Within LAK on r2SCAN geometries, an O atom (bonded to 2 In and 2 Zn; 3.11 Å from the defect) at interstitial H (charge -1; as a hydroxyl; nearest metals Zn at 2.4 Å, Zn at 2.4 Å, Zn at 2.6 Å, In at 2.9 Å and In at 3.0 Å) in a-In–Ga–Zn–O with cation ratio In:Ga:Zn = 2:1:2 (remark: such values missed their lab check; a learned potential made the glass; it may ionize in a larger cell; metals trap two of the electrons, and in HSE06 such forms are almost never as stable as charge +1; includes a lasting rearrangement of the glass; the sign means little, as η is near 1) is found to have a NQCC C_Q for ¹⁷O of 2.77 MHz.

Within r2SCAN meta-GGA, an O atom (neighbours Ga at 1.84 Å (which has 4 O), Ga at 1.86 Å (4 O), Zn at 1.89 Å (4 O); 2.48 Å from the defect) at an O vacancy (charge +2; the missing O was bonded to 3 Ga; nearest metals Ga at 2.5 Å, Ga at 2.7 Å, Ga at 3.3 Å, Zn at 3.3 Å and Zn at 3.4 Å) in a-In–Ga–Zn–O with cation ratio In:Ga:Zn = 1:2:1 (remark: not checked against measurements; a learned potential made the glass; includes a lasting rearrangement of the glass; without the cell's charged background, about 0.2 eV higher per unit of positive charge; with the core hole its sign may differ) is found to have an initial-state chemical shift of the O 1s binding energy from its mean in the defect-free film of 0.49 eV and an initial-state O 1s core-level binding energy shift relative to the same atom in the defect-free structure of 0.65 eV.

Within DFT (PBEsol), wurtzite GaN doped with 4.17% Y on the cation sites (0 GPa, one Ga46Y2N48 quasirandom supercell, spatially uniform +P to −P switching through P6_3/mmc) is found to have a switched charge density along c divided by two (P_s) of 130.9 μC/cm².

SiBr4 adsorbate on non-crystalline Al2O3 with an areal density of 7.2 OH groups per nm² (non-dissociative adsorption, θ = 0.90 nm⁻²) was studied in r2SCAN+rVV10 (remark: not checked against measurements; one small patch, and a learned potential made the glass; the surface is metastable, as it has a lower form; at best metastable, as a reacted form is lower in r2SCAN+rVV10), where its E_ad (negative values indicate attraction to the surface) equals -0.97 eV.

the θ-CuAl2 (101)[010] symmetric tilt grain boundary with Ni replacing Al (GB solute coverage = 4.34 atoms nm⁻²) was studied in PBEsol + Landauer transport (remark: the same calculation in r2SCAN missed its lab check on pure metals' clean boundaries; a lower structure of the clean boundary exists; the functionals differ widely on the added resistance; may not be converged), where its segregation-induced change in GB specific resistance equals -0.021 fΩ m², its specific resistance equals 0.617 fΩ m², its average probability of electron reflection equals 38.4 % and its area-normalised Landauer conductance, G/A equals 0.6231 ×10¹⁵ S/m².

A Ga atom (bonded to 4 O and 1 H; to 4 O without the defect; 2.03 Å from the defect) at interstitial H (charge -1; as H on metal; nearest metals Ga at 1.6 Å, Ga at 2.0 Å, In at 2.6 Å, Zn at 3.5 Å and Zn at 3.5 Å) in a-InGaZnO4 (cooling rate 270 K/ps) was studied in r2SCAN meta-GGA (remark: such values missed their lab check; a learned potential made the glass; usually not the lowest form at this charge), where its ⁷¹Ga C_Q equals -33.9 MHz and its η_Q equals 0.51.

Within CCSD(T)//PBE0-D3(BJ), the gas-phase reaction Ir(MeCp)(chd) + H2O → Ir(OH)(chd) + MeCpH (chd: 1,3-cyclohexadiene) (remark: not checked against measurements; the saddle lies below the separated products; the barrier from the reactants' complex may be much higher) is found to have a ΔH^‡ at 298 K for one step, referenced to isolated reactants of 166.2 kJ/mol.

Mo(321) with adsorbed CH4 was studied in rev-vdW-DF2, where its ΔZPE of adsorption equals 0.02 eV, its sum of net atomic Bader charges over the adsorbate equals -0.03 e, its work-function difference between the surface with and without the adsorbate, one adsorbate per 1.11 nm² equals -0.39 eV and its harmonic ν_max of the adsorbate equals 3062 cm⁻¹.

A surface Si atom (bonded to 2 Si and 4 Ti, and to C of the adsorbate; level with the adsorbate-free surface's top heavy atom) beside intact adsorbed CF3COOH on TiSi2(001) (Strukturbericht C54, clean surface) (0.64 nm⁻² coverage) was studied in r2SCAN ΔSCF on r2SCAN+rVV10 geometries (remark: its lab check passed, but had no case like this; the thin slab distorts; the surface is metastable, as it has a lower form), where its Si 2p3/2 binding energy (referenced to the Fermi level, calibrated to one measured line) equals 99.38 eV, its Si 2p3/2 BE shift from the substrate signal equals 0.40 eV, its Si 2p3/2 XPS shift due to initial-state effects, measured from the substrate's own peak equals 0.35 eV and its relaxation contribution to the Si 2p3/2 chemical shift with respect to the substrate peak equals 0.05 eV.

Within r2SCAN meta-GGA, interstitial N in 3C-SiC (space group F-43m) (in its lowest form at each charge) (remark: not checked against measurements) is found to have an Ω_rel for q = +2 with E_F at the valence-band maximum of 10.4 Å³, a trace of the relaxation volume tensor for q = +2, E_F at the CBM of 9.5 Å³, a minimum dE_f/dε over defect orientations for biaxial tensile strain in the (001) plane, q = +2, E_F at the VBM of -260 meV/%, a (dE_f/dε_∥)_max over orientations, (001) biaxial strain, tension positive, q = +2, E_F = E_VBM of -77 meV/%, a dE_f/dε for uniaxial stress ∥ [110] (ε > 0 in tension, q = +2, E_F = E_VBM, min. over orientations) of -138 meV/% and an upper limit over orientations of the formation energy vs. tensile strain slope, uniaxial stress along [110], charge +2, Fermi energy at the valence band edge of -31 meV/%.

Within r2SCAN-D4//ωB97X-D3(BJ), the gas-phase abstraction HfF4 + SiH3 → HfF3 + SiH3F (remark: the same calculation in ωB97M-V missed its lab check on activation energies; the saddle lies below the separated products; strong spin-orbit coupling is left out) is found to have an enthalpy of activation at 298 K (doublet pathway, from separated reactants) of 31.6 kJ/mol.

Within optB88-vdW on rev-vdW-DF2 geometries, an ordered monolayer of the thiol C10H5F17S (R-SH → RS* + ½ H2, R = 1H,1H,2H,2H-perfluorodecyl) on clean TiN(100) (areal density 3.2 nm⁻², 2-molecule supercell) (remark: this kind of calculation missed its lab check; such changes were mostly too negative; noisy by about 0.05 eV) is found to have a work function change upon coating of 1.58 eV.

Within r2SCAN+rVV10, the reaction HfCp(NMe2)3 → C11H22HfN3* + H* (by C-H scission; HfCp(NMe2)3 = (cyclopentadienyl)tris(dimethylamido)hafnium) at a full inhibitor layer of ethanethiol (bound by EtSH → C2H5S* + ½ H2; 6.1 per nm²), less one molecule per cell, on W (110), bare (in-plane cell area 1.48 nm²) (remark: not checked against measurements) is found to have a transition-state level, with the zero of energy at the separated reactants of 0.28 eV, an E_a from the adsorbed state of 0.89 eV and an E_TS(inhibited) − E_TS(uninhibited), each at its best site of 3.49 eV.

EtI adsorbed on Si(100)-(2×1), with one H on each dimer atom (non-dissociative adsorption, θ = 0.85 nm⁻²) was studied in HSE06-D3//r2SCAN+rVV10 (remark: not checked against measurements), where its E_ad (negative values indicate attraction to the surface) equals -0.44 eV.

H2S on chlorinated m-HfO2(-111) with 2.3 on-top and 6.9 bridge-bonded Cl per nm² (non-dissociative adsorption, θ = 0.76 nm⁻²) was studied in RPA+rSE@PBEsol//r2SCAN+rVV10 (remark: not checked against measurements), where its E_ad (negative values indicate attraction to the surface) equals -0.25 eV.

wurtzite Al0.67Sc0.33N with Zn on 4.17% of the cation sites and Ti on 4.17% of the cation sites (stress-free, one quasi-random Al28Sc16Ti2Zn2N48 cell, single domain) was studied in r2SCAN+rVV10 (remark: not checked against measurements), where its stress-form piezoelectric constant (e33) equals 2.69 C/m2, its stress-form piezoelectric constant (e31) equals -0.71 C/m2, its stress-form piezoelectric constant (e15) equals -0.23 C/m2 and its effective piezoelectric stress coefficient e31,f of a clamped film equals -2.59 C/m2.

the aqueous cleavage of the Ti-N bond of Ti(NH2)3-NHTi(NH2)3 (a cluster model of a nitrogen-rich nitride of Ti) by HF2⁻ (3 further explicit waters, etchant at 1 mol/L, a path on which the metal first binds the new group) was studied in B3LYP-D4/C-PCM (remark: this method missed its lab check; the metal has fewer neighbors than in many solids, so may react far more easily than its film; the metal may hold too few waters; ωB97M-V's barriers on metals are below measured ones; forms with a further bridge, which can be much lower, were left out), where its Gibbs free energy at 25 °C of the upper point relative to the lower point (points taken from the ωB97M-V barrier) equals 34.3 kJ/mol.

An N atom (bonded to 2 C and Si, and to Si of the surface; one of 2 alike) of intact adsorbed SiH2(NMe2)2 on bare CoSi2(111) slab whose topmost trilayer is Si–Co–Si (0.91 nm⁻² coverage) was studied in PBEsol ΔSCF on r2SCAN+rVV10 geometries (remark: its lab check passed, but had no case like this; partly dissociated, with a bond stretched by over 18%), where its N 1s binding energy (referenced to the Fermi level, calibrated to one measured line) equals 398.88 eV.

Within r2SCAN+rVV10, a slab of GaN(0001) passivated with OH on ¾ of its uppermost Ga atoms and H2O on the remaining ¼, at an added HF coverage of 1.9 per nm² (1.05 nm² slab cell) (remark: the polar slab has an unscreened field; the starting surface has a lower form) is found to have a mean net atomic charge (Bader) of added F with 1 Ga neighbors of -0.78 e and an average F-Ga distance for added F with 1 bonded Ga neighbors of 1.810 angstrom.

the gas-phase reaction [CuEt]2 → 2 CuEt was studied in a collision-limit estimate on PBE0-D3(BJ) (remark: not checked against measurements; the dimer is a loose pair), where its maximum possible log10 k∞ at 200 °C, k∞ in s⁻¹ equals 7.0, its maximum possible log10 k∞ at 300 °C, k∞ in s⁻¹ equals 9.1 and its maximum possible log10 k∞ at 400 °C, k∞ in s⁻¹ equals 10.5.

Within optB88-vdW//r2SCAN+rVV10, the reaction [C5H7O2]* + HfCp(NMe2)3 → NMe2* + [C5H7O2]Hf(C5H5)(NMe2)2 (HfCp(NMe2)3 = (cyclopentadienyl)tris(dimethylamido)hafnium) at a full inhibitor layer of acetylacetone (enol) (bound by Hacac + NH2* → C5H7O2* + NH3; 3.4 per nm²), less one molecule per cell, on a-Si3N4 with 4.3 NH2/nm² and 4.3 NH/nm² (in-plane cell area 1.16 nm²) (remark: not checked against measurements; from a constrained structure, not a true saddle; its edge-sharing tetrahedra may be unusually reactive; one patch of a glass that a learned potential made; the slab has a lower form) is found to have a transition-state level, with the zero of energy at the separated reactants of 3.26 eV and an E_a from the adsorbed state of 4.42 eV.

Within r2SCAN with semicore states, an O atom (bonded to 2 In and 1 Ga at 1.89 to 2.12 Å) in amorphous In-Ga-Zn oxide (In:Ga:Zn = 4:1:1) (defect-free, quenched sample 2) (remark: such values missed their lab check; a learned potential made the glass) is found to have a NQCC C_Q for ¹⁷O of 5.25 MHz.

the gas-phase reaction GaCl(OH)2 → GaCl(OH) + OH was studied in ωB97M(2)//PBE0-D3(BJ) (remark: not checked against measurements), where its bond dissociation enthalpy, ΔH_298 equals 424.6 kJ/mol.

gaseous HfBr (name: hafnium monobromide) was studied in binary-encounter-Bethe (BEB) theory on Hartree-Fock orbitals with an ωB97M-V threshold (remark: not checked against measurements; its ionization threshold is unsure; Hartree-Fock's electronic state may differ from DFT's), where its electron-impact ionisation rate coefficient for Maxwellian electrons at kT = 2 eV equals 1.4e-15 m³/s, its electron-impact ionisation rate coefficient for Maxwellian electrons at kT = 3 eV equals 6.8e-15 m³/s, its electron-impact ionisation rate coefficient for Maxwellian electrons at kT = 5 eV equals 2.9e-14 m³/s and its electron-impact ionisation rate coefficient for Maxwellian electrons at kT = 10 eV equals 1e-13 m³/s.